First-principles data

[DD-RSH-CAM] cubic ordered Mg0.25Zn0.75Se (space group No. 215), boron at the zinc position, an ordered alloy: r_min(B–Se), charge state q = +1 = 2.11 angstrom, off-center distance of the B dopant, charge state +1 = 0.03 angstrom, r_min(B–Se), charge state q = -1 = 2.07 angstrom, off-center distance of the B dopant, charge state -1 = 1.26 angstrom